Calculated properties

alpha-gallia in R-3c, rhombohedral, (0001)-oriented surface, 9.1-Å-thick slab / PBE / IP 6.8 eV